cuprite (cuprous oxide), Na(Cu)–V(Cu) pair, defect charge of -1
functional: r²SCAN
O Bader charge (mean of 2 atoms, 2.2 Å from defect centre): -1.11 e
O Bader charge (mean of 2 atoms, 2.3 Å from defect centre): -1.11 e
Cu Bader charge (mean of 4 atoms, 2.8 Å from defect centre): 0.52 e
Cu Bader charge (mean of 4 atoms, 3.3 Å from defect centre): 0.53 e
Cu Bader charge (mean of 4 atoms, 3.9 Å from defect centre): 0.54 e

cubic yttrium oxide, Ge(Y)–Ge(Y) pair, charge +2, on the Y site with 6 O at 2.25 to 2.33 Å, atom: O with 1 Ge at 1.82 Å and 3 Y at 2.44 to 2.58 Å, 1.8 Å from the defect
functional: r²SCAN
ground-state partial charge on oxygen from Bader analysis: -1.39 e
O Bader charge variation ΔQ with respect to the perfect lattice: 0.08 e

HfZrO4 (HZO) (#7), Si(Hf)–W(Hf) pair, polar orthorhombic phase, Hf and Zr in alternate (001) planes, charge +2, atom: O with 1 W at 1.85 Å, 2 Zr at 2.10 to 2.20 Å and 1 O at 2.39 Å, 1.9 Å from the defect
functional: r²SCAN
ground-state partial charge on oxygen from Bader analysis: -1.13 e
O Bader charge variation ΔQ with respect to the perfect lattice: 0.21 e

amorphous InGaZnO4 with 6.9 OH per nm², surface O atom (bonded to Ga and In, and to Ta of the adsorbate; 0.4 Å below the adsorbate-free surface's top heavy atom) beside the adsorbed product of the step O-H* + O-Ta(NtBu)(NEt2)2* → (O)2Ta(NtBu)(NEt2)* + HNEt2 (earlier: Ta(NtBu)(NEt2)3 binds at O-H and loses NEt2 as HNEt2), coverage 0.86 per nm²
functional: r2SCAN on r2SCAN+rVV10 geometries
remark: one small patch, and a learned potential made the glass; the surface is metastable, as it has a lower form; the product may have lower forms
Bader effective charge of oxygen in the ground state: -1.27 e
Bader charge on core-ionised O, counting the hole's positive charge: -0.79 e

hydroxyl-covered monoclinic HfO2(001) with a bridging OH density of 7.6 × 10¹⁴ cm⁻², O atom (bonded to H and C; donating an H bond to O) of intact adsorbed HCOOH, at a coverage of 0.95/nm²
functional: r2SCAN on r2SCAN+rVV10 geometries
remark: at best metastable, as a reacted form is lower
Bader effective charge of oxygen in the ground state: -1.23 e
Bader charge on core-ionised O, counting the hole's positive charge: -0.71 e
increase in the adsorbate's Bader electron population with the core hole (an overestimate of the charge transfer): 0.17

Ir(111)-(2×2)-O (θ = 1/4, fcc sites), surface O atom (bonded to Ir, and to Ti of the adsorbate; 0.7 Å above the adsorbate-free surface's top heavy atom) beside intact adsorbed Ti(OMe)4, at a coverage of 0.98/nm²
functional: r2SCAN on r2SCAN+rVV10 geometries
remark: a bond of the surface opens
Bader effective charge of oxygen in the ground state: -0.93 e
Bader charge on core-ionised O, counting the hole's positive charge: -0.65 e

hydroxylated anatase TiO2(001) at a terminal OH coverage of 4.7 nm⁻², O atom (in Br2HOTi; bonded to H and Ti, and to Ti of the surface) of the adsorbed product of the step O-TiBr3* + H2O → O-TiBr2(OH)* + HBr (earlier: TiBr4 binds at O-H and loses Br as HBr), at a coverage of 0.78/nm²
functional: r2SCAN on r2SCAN+rVV10 geometries
remark: the real surface's full reconstruction is left out; the product may have lower forms
Bader effective charge of oxygen in the ground state: -1.26 e
Bader charge on core-ionised O, counting the hole's positive charge: -0.80 e
increase in the adsorbate's Bader electron population with the core hole (an overestimate of the charge transfer): 0.30

cubic Sc2O3 (Ia-3), Al on Sc's site next to a vacancy of O, charge 0, on the Sc site with 6 O at 2.12 Å, atom: O with 1 Al at 1.97 Å and 3 Sc at 2.10 to 2.16 Å, 2.0 Å from the defect
functional: r²SCAN
remark: the vacancy's electrons may be shared out unevenly
ground-state partial charge on oxygen from Bader analysis: -1.47 e
O Bader charge variation ΔQ with respect to the perfect lattice: -0.09 e

zircon-type ZrSiO4, N(O)–P(Si) pair, charge 0, atom: O with 1 P at 1.57 Å and 2 Zr at 2.21 to 2.31 Å, 1.6 Å from the defect
functional: r²SCAN
ground-state partial charge on oxygen from Bader analysis: -1.48 e
O Bader charge variation ΔQ with respect to the perfect lattice: 0.00 e

clean Si-Co-Si trilayer-terminated CoSi2(111), O atom (bonded to 2 Si and Co of the surface) of reacted RuO4 (split into O3Ru (on Co and Si) and O (on Co and Si)), at a coverage of 0.91/nm²
functional: r2SCAN on r2SCAN+rVV10 geometries
remark: other products may be lower
Bader effective charge of oxygen in the ground state: -1.54 e
Bader charge on core-ionised O, counting the hole's positive charge: -0.96 e
increase in the adsorbate's Bader electron population with the core hole (an overestimate of the charge transfer): 0.49

monoclinic ZrO2 (P21/c), Si on Zr's site next to Y on Zr's site, charge -1
functional: r²SCAN
q_Bader(O) at 2.9 Å from the defect centre (mean of 2 atoms, higher-valued of 2 distinct sets there): -1.31 e
Bader effective charge of an individual O atom at a distance of 3.2 Å from the defect center: -1.30 e
Bader effective charge of an individual O atom at a distance of 3.3 Å from the defect center: -1.37 e
Bader effective charge of an individual O atom at a distance of 3.5 Å from the defect center: -1.52 e
Bader effective charge of an individual O atom at a distance of 3.8 Å from the defect center: -1.37 e
Bader effective charge of an individual O atom at a distance of 4.1 Å from the defect center: -1.30 e

clean (110) surface of tungsten, O atom (in CH3O; bonded to C, and to W of the surface) of reacted Si(nPr)(OMe)3 (split into C5H13O2Si (on W) and CH3O (on W)), at a coverage of 0.67/nm²
functional: r2SCAN on r2SCAN+rVV10 geometries
remark: other products may be lower
Bader effective charge of oxygen in the ground state: -1.15 e
Bader charge on core-ionised O, counting the hole's positive charge: -0.73 e
increase in the adsorbate's Bader electron population with the core hole (an overestimate of the charge transfer): 0.53

hydroxylated α-cristobalite SiO2(101) (single silanols, 4.9 OH/nm²), surface O atom (bonded to Si, and to Al of the adsorbate; 0.3 Å below the adsorbate-free surface's top heavy atom) beside the adsorbed product of the step O-AlMeCl* + O3 → O-AlCl(CH2-OOOH)* (earlier: AlMe2Cl monomer binds at O-H and loses Me as CH4), at a coverage of 0.61/nm²
functional: r2SCAN on r2SCAN+rVV10 geometries
remark: the product may have lower forms
Bader effective charge of oxygen in the ground state: -1.63 e
Bader charge on core-ionised O, counting the hole's positive charge: -0.89 e

hexagonal lanthanum oxide, F(O)–Ge(La) pair, q = +2, O site (6 × La, 2.73 Å)
functional: r²SCAN
O Bader charge (mean of 2 atoms, 1.8 Å from defect centre): -1.34 e
La Bader charge (mean of 2 atoms, 2.9 Å from defect centre): 2.13 e
Bader effective charge of an individual O atom at a distance of 3.1 Å from the defect center: -1.34 e
Bader effective charge of an individual O atom at a distance of 3.2 Å from the defect center: -1.38 e
La Bader charge (mean of 2 atoms, 3.3 Å from defect centre): 2.12 e
O Bader charge (mean of 2 atoms, 3.4 Å from defect centre): -1.37 e

ZnO(10-10) (wurtzite), fluorinated, 11.9 F per square nanometre, O atom (bonded to H and C, and to Zn of the surface; donating an H bond to O) of intact adsorbed MeOH, at a coverage of 0.75/nm²
functional: r2SCAN on r2SCAN+rVV10 geometries
remark: the surface is metastable, as it has a lower form
Bader effective charge of oxygen in the ground state: -1.23 e
Bader charge on core-ionised O, counting the hole's positive charge: -0.75 e
increase in the adsorbate's Bader electron population with the core hole (an overestimate of the charge transfer): 0.22

(0001)-oriented α-Al2O3 with its surface hydroxylated to 15.3 bridging OH per nm², surface O atom (bonded to H and 2 Al, and to Al of the adsorbate; 0.1 Å above the adsorbate-free surface's top heavy atom) beside the adsorbed product of the step O-H* + O-AlEt2* → (O)2AlEt* + C2H6 (earlier: AlEt3 monomer binds at O-H and loses Et as C2H6), at a coverage of 0.73/nm²
functional: r2SCAN on r2SCAN+rVV10 geometries
remark: the product may have lower forms
Bader effective charge of oxygen in the ground state: -1.51 e
Bader charge on core-ionised O, counting the hole's positive charge: -0.95 e

4H-silicon carbide (#186), O(C)–S(C) pair, 4H polytype, charge +2, on the C site with 4 Si at 1.89 Å, atom: O with 3 Si at 1.76 to 1.95 Å, part of the defect
functional: r²SCAN
ground-state partial charge on oxygen from Bader analysis: -1.69 e

clean (111) surface of rhodium, O atom (in C4CrO4; bonded to C, and to Rh of the surface; one of 2 alike) of reacted Cr(CO)6 (split into C4CrO4 (on Rh) and 2 × CO (on Rh)), at a coverage of 1.01/nm²
functional: r2SCAN on r2SCAN+rVV10 geometries
remark: other products may be lower
Bader effective charge of oxygen in the ground state: -1.13 e
Bader charge on core-ionised O, counting the hole's positive charge: -0.76 e
increase in the adsorbate's Bader electron population with the core hole (an overestimate of the charge transfer): 0.89
spread of the O 1s initial-state shifts across like atoms (highest minus lowest): 0.06 eV

beta-Ga2O3 (C2/m), Zn on Ga's site next to interstitial Li, charge 0, on the Ga site with 6 O at 1.94 to 2.07 Å, atom: O with 2 Ga at 1.81 Å and 1 Zn at 1.91 Å, 1.9 Å from the defect
functional: r²SCAN
ground-state partial charge on oxygen from Bader analysis: -1.30 e
O Bader charge variation ΔQ with respect to the perfect lattice: 0.00 e

MgO (magnesium oxide), Ni(Mg) center, defect charge of +2
functional: r²SCAN
O Bader charge (mean of 6 atoms, 1.9 Å from defect centre): -1.39 e
Mg Bader charge (mean of 9 atoms, 3.0 Å from defect centre): 1.67 e
Mg Bader charge (mean of 2 atoms, 4.3 Å from defect centre): 1.67 e

HfSiO4 (I41/amd), F on O's site next to Ti on Hf's site, charge +1
functional: r²SCAN
O Bader charge (mean of 2 atoms, 1.9 Å from defect centre): -1.46 e
O Bader charge (mean of 2 atoms, 2.1 Å from defect centre): -1.44 e
Bader effective charge of an individual Si atom at a distance of 2.2 Å from the defect center: 3.19 e
Bader effective charge of an individual Hf atom at a distance of 2.9 Å from the defect center: 2.74 e
Bader effective charge of an individual O atom at a distance of 3.0 Å from the defect center: -1.41 e
O Bader charge (mean of 2 atoms, 3.2 Å from defect centre): -1.42 e

BAs (F-43m), O on As's site at the coherent twin boundary on (111), a rotation twin, charge +1
functional: r2SCAN (VASP)
Bader charge of O at the site nearest the fault plane: -1.6 e
distance from O on the site closest to the fault plane to its nearest B neighbor: 1.478 Å
off-center displacement of O at the site closest to the fault plane: 0.57 Å
Bader charge of O far from the fault: -1.6 e
shortest O–B bond length far from the fault: 1.473 Å
off-site shift Δr(O) at a site remote from the fault: 0.56 Å

GaAs (gallium arsenide), Be(Ga)–O(As) pair, charge 0, atom: O with 3 Ga at 2.01 Å, part of the defect
functional: r²SCAN
ground-state partial charge on oxygen from Bader analysis: -1.17 e

amorphous Ta2O5 with 4.7 OH groups/nm², surface O atom (bonded to Ta, and to Ta of the adsorbate; 1.3 Å below the adsorbate-free surface's top heavy atom) beside the adsorbed product of the step O-H* + Ta(NtBu)(NEt2)3 → O-Ta(NtBu)(NEt2)2* + HNEt2, at a coverage of 0.79/nm²
functional: r2SCAN on r2SCAN+rVV10 geometries
remark: one small patch, and a learned potential made the glass; the surface is metastable, as it has a lower form; the product may have lower forms
Bader effective charge of oxygen in the ground state: -1.14 e
Bader charge on core-ionised O, counting the hole's positive charge: -0.71 e

clean RuAl(110) slab, O atom (bonded to C; O-C 1.15 Å; one of 2 alike) of intact adsorbed dicobalt hexacarbonyl tert-butylacetylene, at a coverage of 1.00/nm²
functional: r2SCAN on r2SCAN+rVV10 geometries
remark: partly dissociated, with a bond stretched by over 18%; at best metastable, as a reacted form is lower; a charge-transfer final state, so the main line may lie higher
Bader charge on core-ionised O, counting the hole's positive charge: -0.72 e
increase in the adsorbate's Bader electron population with the core hole (an overestimate of the charge transfer): 0.95

antiferrodistortive strontium titanate, Cd(Ti) center, charge -2, atom: O with 1 Ti at 1.81 Å, 1 Cd at 2.16 Å and 4 Sr at 2.51 to 3.11 Å, 2.2 Å from the defect
functional: r²SCAN
ground-state partial charge on oxygen from Bader analysis: -1.26 e
O Bader charge variation ΔQ with respect to the perfect lattice: 0.05 e

LiTaO3 (R3c), LiNbO3-type structure
functional: r²SCAN
Bader net atomic charge on O with 2 Ta and 2 Li nearest neighbours: -1.29 e

additional O atom in a-Ni50Ta50, in one cell, at the highest saddle of the easiest endless path, with nearby atoms Ni 1.87, Ta 2.01, Ta 2.05, Ta 2.12 Å away
functional: r²SCAN
remark: a learned potential made the glass
partial charge on oxygen from Bader analysis: -1.28 e
approx. partial volume V_O: 8.6 Å^3
max. displacement u_max of the host atoms (reached by Ta): 0.75 Å

Si0.5Ge0.5(100)-(2×1):H with one H per dimer atom, O atom (in CH3O; bonded to C, and to Si of the surface) of reacted HCHO (turned into CH3O (with H from the slab, on Si)), at a coverage of 0.82/nm²
functional: r2SCAN on r2SCAN+rVV10 geometries
remark: one random arrangement of the alloy; other products may be lower
Bader effective charge of oxygen in the ground state: -1.39 e
Bader charge on core-ionised O, counting the hole's positive charge: -0.80 e
increase in the adsorbate's Bader electron population with the core hole (an overestimate of the charge transfer): 0.23

Pt(111)-(2×2)-O (θ = 1/4, fcc sites), O atom (in C9H9O3Ru; bonded to C; O-C 1.14 Å) of the adsorbed product of the step Ru(dmbd)(CO)3 → C9H9O3Ru* + H* (Ru(dmbd)(CO)3 dissociates at a C-H bond of one of the diene's methyls; dmbd = 2,3-dimethylbutadiene), at a coverage of 0.94/nm²
functional: r2SCAN on r2SCAN+rVV10 geometries
remark: the program warned about the relaxation's electronic state; the product may have lower forms
Bader effective charge of oxygen in the ground state: -1.13 e
Bader charge on core-ionised O, counting the hole's positive charge: -0.71 e
increase in the adsorbate's Bader electron population with the core hole (an overestimate of the charge transfer): 0.81